Calculated properties

We ran LDA on In4BAl3N8 in Cm, #8 and found that its m_e* is 0.16 m₀.
When Ag2LiCl2Br in P3m1, #156 (+1.5% biaxial strain in the (0001) plane) is calculated with PBE, the m_e* is 0.31 m₀.
When SiBr4 in P21/c (+0.75% uniaxial strain along [001]) is calculated with LDA, the m_e* is 0.66 m₀.
We ran PBEsol on cubic silicon nitride (+0.75% biaxial strain in the (001) plane) and found that its m_e* is 0.38 m₀. In experiments on Si3N4 (amorphous), the electron mass is 0.5 m_e (film, approximate value).
We ran r2SCAN+D3(BJ) on normal spinel magnesium aluminum oxide and found that its m_e* is 0.39 m₀.
We ran r²SCAN on PbMgSSe in Pmm2 and found that its m_e* is 0.44 m₀.
We ran PBE+D3(BJ) on CaCdSi2O6 in C2/c, #15 and found that its m_e* is 0.41 m₀.
We ran PBE+D3(BJ) on a sheet of GaTe (-0.75% biaxial strain in its plane) and found that its m_e* is 0.28 m₀.
When AlBiFe2O6 in R3, #146 (+0.75% uniaxial strain along [0001]) is calculated with SCAN, the m_e* is 1.74 m₀.
When GaAlO3 in R3m, #160 (+2% biaxial strain in the (0001) plane) is calculated with PBEsol, the m_e* is 0.29 m₀.
When MgZn3Se2Te2 in P3m1 (+0.8% biaxial strain in the (0001) plane) is calculated with PBEsol, the m_e* is 0.13 m₀.
When Bi3SbS3Te3 in R3m, #160 is calculated with PBE+D3(BJ), the m_e* is 0.46 m₀.
We ran PBEsol on ordered Al0.25In0.75Sb0.5P0.5 in Cmm2, #35 (at 3 GPa) (remark: doubtful: the gap is so narrow that the bands may be inverted) and found that its m_e* is 0.06 m₀.
We ran r²SCAN on ordered Zn2Sn0.5Si0.5O4 in F-43m, #216 and found that its m_e* is 0.27 m₀.
We ran PBEsol on K2Na3I5 in I4/mmm and found that its m_e* is 0.29 m₀.
When YScIn2N4 in Pmm2, #25 (-0.8% uniaxial strain along [100]) is calculated with optB88-vdW, the m_e* is 0.20 m₀.
When a 2D form of ordered W0.5Mo0.5Se2 (+2% biaxial strain in its plane) is calculated with PBE, the m_e* is 0.39 m₀.
When ordered WSe0.25Te1.75 in Pm, #6 is calculated with optB88-vdW, the m_e* is 0.54 m₀.
We ran r²SCAN on silicon carbide (SiC) in P3m1, #156 (-1.5% biaxial strain in the (10-10) plane) and found that its m_e* is 0.35 m₀. When unstrained SiC (α, wurtzite, P63mc) is measured, the electron mass is 0.6 m_e.
We ran LDA on Cd6S3SeTe2 in Pmm2, #25 and found that its m_e* is 0.05 m₀.
We ran PBE on ordered Cd0.5Hg0.5S0.5Te0.5 in P2, #3 and found that its m_e* is 0.18 m₀.
We ran PBE+D3(BJ) on ordered SnS1.5Se0.5 in P3m1, #156 and found that its m_e* is 0.36 m₀.
When ringwoodite (magnesium orthosilicate) (-2.4% uniaxial strain along [110], other dimensions held) is calculated with PBEsol, the m_e* is 0.39 m₀.
We ran PBE on YIn2Ga9N12 in P1 (-3% biaxial strain in the (010) plane) and found that its m_e* is 0.14 m₀.
We ran PBEsol on ScBi2GaO6 in R-3, #148 (-3% biaxial strain in the (0001) plane, other dimensions held) and found that its m_e* is 0.42 m₀.
When CaIn2Se4 in Aem2, #39 is calculated with PBEsol, the m_e* is 0.19 m₀.
When Li2NbBiO6 in R3, #146 is calculated with RPBE, the m_e* is 0.69 m₀.
When ordered In0.4Al0.6P0.2As0.8 in Cm, #8 is calculated with r²SCAN, the m_e* is 0.11 m₀.
When Pb4Nb2O9 in P-3m1 (at 2 GPa) is calculated with SCAN, the m_e* is 0.75 m₀.
We ran r²SCAN on 4H-gallium(II) selenide (+1% uniaxial strain along [11-20]) and found that its m_e* is 0.14 m₀. Experimentally, unstrained GaSe (phase not stated) has an electron mass of 0.3 m_e (along c, direct-gap conduction band minimum).
We ran PBEsol on CdAl4O7 in C2/c, #15 (+1.2% uniaxial strain along [100]) and found that its m_e* is 0.39 m₀.
When GeSn2N4 in Pm is calculated with PBEsol, the m_e* is 0.14 m₀.